First-principles data

Crystal & Space group & Functional & Result \\
\hline
Sr2FeSi2O7 & P-421m & r2SCAN+U & shear modulus 34 GPa; Young's modulus 92 GPa \\
indium tungsten nitride (InWN3) & Pbca & r2SCAN & magnetic moment 0.00 μB/atom \\
platinum silicide (Pt4Si) & P2_1/m & r2SCAN & formation energy -0.44 eV/atom \\
strontium manganese arsenide (SrMn2As2) & I4/mmm & r2SCAN & shear modulus 22 GPa; Young's modulus 58 GPa \\